DFT results

Calculations on SnGe₂Si₃N₈ (space group Pm) (-2% strain applied along the [100] axis) with SevenNet-0 (machine-learned potential) yield a volume of 12.2 Å³/atom.
Calculations on MoPtS4 (space group P2/m) with DFT-PBE (remark: doubtful: it includes the strain energy of another functional's geometry) yield a formation energy of -0.47 eV/atom.